Calculated properties

| Compound | Space group | System | Method | Remark | Result |
|---|---|---|---|---|---|
| orthorhombic Ca2Si | - | Co_{Ca} center (4-fold site), 1 out of 16 | PBEsol | doubtful: the moment doesn't fit the electron count, so bands are partly filled on this k-mesh | calculated highest occupied to lowest unoccupied eigenvalue gap 0.000 eV |
| SnSi5C6 | P3m1 | neutral Li interstitial, 48-atom cell | HSE06 | - | calculated highest occupied to lowest unoccupied eigenvalue gap 0.000 eV |
| defect chalcopyrite HgGa2Se4 | I-4 | Sb substituting for Se, 1 in 20 | LDA | - | calculated highest occupied to lowest unoccupied eigenvalue gap 0.075 eV |
| Al3 Ga1 O6 | Cm, no. 8 | N_{O} center (site 1 of 6), 1 out of 18 | PBE0@PBE | - | calculated highest occupied to lowest unoccupied eigenvalue gap 3.910 eV; total magnetic moment per cell 1 Bohr magnetons; largest local spin magnetic moment μ_spin 0.289 Bohr magnetons |
| Ca1 Si2 | P4_332, no. 212 | V_{Si}[0] center, 24-atom supercell | LDA | - | calculated highest occupied to lowest unoccupied eigenvalue gap 0.000 eV |
| Ge11 Si1 | P1, no. 1 | - | PBE | - | calculated highest occupied to lowest unoccupied eigenvalue gap 0.000 eV |
| Al1 In1 Sb2 | R3m, no. 160 | - | PBE | - | calculated highest occupied to lowest unoccupied eigenvalue gap 0.180 eV |
| Ge2 Si5 | Cm, no. 8 | V_{Ge}[0] center (site 3 of 4), 42-atom supercell | r2SCAN | - | calculated highest occupied to lowest unoccupied eigenvalue gap 0.000 eV |